First-principles data

Compound; Space group; Theory; Remark; E_mix (ref. CaYTeSe and MgYTeSe, both R3m) [meV/atom]
Ca2MgY3Te3Se3; Cm, #8; r²SCAN+SOC; doubtful: it includes the strain energy of another functional's geometry; 9.221